ordered Cd$_{0.375}$Zn$_{0.625}$S$_{0.625}$Se$_{0.375}$ (Cm, no. 8), neutral Cd-on-Zn antisite (site 3 of 5), 32-atom cell, from the pure elements
functional: SevenNet-l3i5+D3(BJ) (machine-learned potential)
E$_{form}$: 0.4 eV

Cr$_2$Y$_2$CSi$_2$ (C2/m, no. 12), neutral Si monovacancy, 28-atom cell, from the pure elements
functional: DFT (PBEsol)
E$_{form}$: 3.5 eV

Zr$_4$C$_3$Si (P6$_3$/mmc, no. 194), neutral Si monovacancy, 64-atom cell, from the pure elements
functional: r2SCAN+D3(BJ)-ATM
remark: doubtful
E$_{form}$: 2.0 eV

Mo$_3$TiSe$_4$Te$_4$ (P3m1, no. 156), neutral Te-on-Se antisite (site 4 of 4), 36-atom cell, from the pure elements
functional: rVV10
E$_{form}$: 0.7 eV

CoTiSr$_4$O$_8$ (Cmmm, no. 65), neutral O monovacancy (next to 1 Co), 28-atom cell, from the pure elements
functional: DFT (PBEsol)
remark: doubtful
E$_{form}$: 2.6 eV

AlCuGe (F-43m, no. 216), neutral Cu-on-Al antisite, 24-atom cell, from the pure elements
functional: rSCAN
remark: doubtful: it includes the strain energy of another functional's geometry
E$_{form}$: 0.5 eV

Zr4InN3 (P63/mmc), neutral N vacancy (site 1 of 2), 48-atom cell, from the pure elements
functional: BEEF-vdW
remark: doubtful: it includes the strain energy of another functional's geometry
E$_{form}$: 3.3 eV

AuPd$_3$Ca$_2$Si$_4$ (P-4m2, no. 115), neutral Pd monovacancy (site 1 of 3), 40-atom cell, from the pure elements
functional: DFT (r2SCAN)
E$_{form}$: 2.2 eV

IrMgRbCl$_6$ (P312, no. 149), neutral Kr interstitial, 27-atom cell, from the pure elements
functional: DFT (r2SCAN)
E$_{form}$: 0.5 eV

FeScSi (P4/nmm, no. 129), neutral Sc self-interstitial, 24-atom cell, from the pure elements
functional: DFT (LDA)
remark: doubtful: it includes the strain energy of another functional's geometry
E$_{form}$: 1.6 eV

HfMo2O8, neutral O vacancy (2-fold site) in a sheet, 33-atom cell, from the pure elements
functional: DFT (PBEsol)
remark: doubtful: the cell isn't fully relaxed
E$_{form}$: 5.2 eV

HfSiS (P4/nmm, no. 129), neutral S monovacancy, 24-atom cell, from the pure elements
functional: DFT (PBEsol)
E$_{form}$: 3.7 eV

Sn2Pt2S7Te (Cm), neutral Pt-on-S antisite (site 5 of 5), 24-atom cell, from the pure elements
functional: DFT (PBEsol)
E$_{form}$: 2.0 eV

RbScS2O8 (P-3), neutral H interstitial, 36-atom cell, from the pure elements
functional: DFT (LDA)
remark: doubtful: it includes the strain energy of another functional's geometry
E$_{form}$: 2.2 eV

Fe$_2$ScCP (Cmcm, no. 63), neutral Fe monovacancy, 30-atom cell, from the pure elements
functional: MS-PBEl
remark: doubtful: it includes the strain energy of another functional's geometry
E$_{form}$: 2.1 eV

BaGeAs2O8 (C2/m), neutral Ge interstitial, 36-atom cell, from the pure elements
functional: hybrid DFT (HSE06)
E$_{form}$: 1.7 eV

Al$_2$Cu$_4$AgNi (R3m, no. 160), neutral Al-on-Ag antisite, 32-atom cell, from the pure elements
functional: SevenNet-l3i5 (machine-learned potential)
E$_{form}$: -0.8 eV

Co1 Hf1 O8 Sr4 (Cmmm, No. 65), neutral O vacancy (VO) (next to 1 Hf), vs. pure elements, 28 atoms/cell
functional: DFT (PBEsol)
remark: doubtful: the cell isn't fully relaxed
E$_{form}$: 3.5 eV

ordered ZnS$_{0.5}$Se$_{0.5}$ (P1, no. 1), neutral S monovacancy (site 3 of 3), 36-atom cell, from the pure elements
functional: SG4
remark: doubtful: it includes the strain energy of another functional's geometry
E$_{form}$: 3.6 eV

Ni$_2$B (dinickel boride) (Pnma, no. 62), neutral B self-interstitial, 24-atom cell, Ni-rich
functional: DFT (LDA)
remark: doubtful: it includes the strain energy of another functional's geometry
E$_{form}$: 1.3 eV

Sn$_3$NiPd$_2$Sc$_3$ (P-62m, no. 189), neutral Sn-on-Pd antisite, 27-atom cell, from the pure elements
functional: DFT (r2SCAN)
E$_{form}$: 2.3 eV

Zr2V3W (R-3m), neutral Zr-on-V antisite, 24-atom cell, from the pure elements
functional: BEEF-vdW
remark: doubtful: it includes the strain energy of another functional's geometry
E$_{form}$: 1.0 eV

BaSrGa2Al2 (P4mm), neutral Ga vacancy (site 2 of 2), 24-atom cell, from the pure elements
functional: rMS-RPBEl
remark: doubtful: it includes the strain energy of another functional's geometry
E$_{form}$: 1.9 eV

Y$_2$H$_2$BrI$_3$ (P3m1, no. 156), neutral H monovacancy (site 1 of 2), 32-atom cell, from the pure elements
functional: r2SCAN-L
remark: doubtful: it includes the strain energy of another functional's geometry
E$_{form}$: 1.0 eV

Ag7Al (P-1), neutral B interstitial, 24-atom cell, Ag-rich
functional: hybrid DFT (HSE06)
remark: doubtful: it includes the strain energy of another functional's geometry
E$_{form}$: 2.4 eV

Ba$_4$As (I4/m, no. 87), neutral Ba self-interstitial, 25-atom cell, Ba-rich
functional: hybrid DFT (HSE06)
remark: doubtful: it includes the strain energy of another functional's geometry
E$_{form}$: 2.2 eV

CuNiSrSi (P-6m2, no. 187), neutral Cu self-interstitial, 32-atom cell, from the pure elements
functional: DFT (r2SCAN)
E$_{form}$: 1.3 eV

MgBaSi (Pnma, no. 62), neutral Si monovacancy, 24-atom cell, from the pure elements
functional: WC
remark: doubtful: it includes the strain energy of another functional's geometry
E$_{form}$: 2.2 eV

Cu$_5$Ge (R32, no. 155), neutral N interstitial, 24-atom cell, Cu-rich
functional: DFT (r2SCAN)
remark: doubtful: two programs disagree under PBEsol
E$_{form}$: 2.2 eV

Cu$_3$K$_2$RbAs$_2$ (R-3m, no. 166), neutral As monovacancy, 32-atom cell, from the pure elements
functional: hybrid DFT (HSE06)
remark: doubtful: it includes the strain energy of another functional's geometry
E$_{form}$: 3.5 eV

Ti$_7$WSi$_5$Ge$_3$ (Pm, no. 6), neutral Ge monovacancy (next to 2 Ge, 2 Si, 7 Ti and 1 W), 32-atom cell, from the pure elements
functional: DFT (r2SCAN)
remark: doubtful: it includes the strain energy of another functional's geometry
E$_{form}$: 1.7 eV

Mg3Zr (P4/mmm), neutral Mg-on-Zr antisite, 32-atom cell, Zr-rich
functional: DFT (PBEsol)
E$_{form}$: 0.2 eV